First-principles data

- InGaZnO4 quenched into the amorphous state at 3 K ps⁻¹, O atom (bonded to 2 In, 1 Ga and 1 Zn; 3.91 Å from the defect) at an O vacancy (charge 0; the missing O was bonded to 1 In, 1 Ga and 2 Zn; nearest metals Zn at 1.4 Å, Zn at 1.7 Å, In at 2.3 Å, Ga at 2.7 Å and Ga at 3.1 Å): LAK on r²SCAN geometries (remark: such values missed their lab check; a learned potential made the glass; includes a lasting rearrangement of the glass) quadrupole coupling C_Q of ¹⁷O -1.77 MHz